Simulation summary

1. C₃H₅F₆FeN₄O₃P (P1̄): r2SCAN+rVV10 EFG Vzz (Fe) -0.74 ×10²¹ V/m², (Vxx − Vyy)/Vzz at the Fe site 0.90
2. Rb₂KInH₆ (Fm3̄m): r²SCAN r²SCAN energy gap without spin-orbit interaction 2.43 eV
3. TiWSi (Pnma): r²SCAN avg. Bader vol. (Ti) 10.4 Å³, avg. Bader vol. (W) 18.1 Å³, avg. Bader vol. (Si) 17.0 Å³
4. Rb2TlAgCl4 (Cmcm): r2SCAN+rVV10 E_hull 63 meV atom⁻¹, crystal binding energy relative to isolated atoms 3.11 eV atom⁻¹, density 4.10 g/cc, spin-orbit-corrected formation energy per atom -1.533 eV atom⁻¹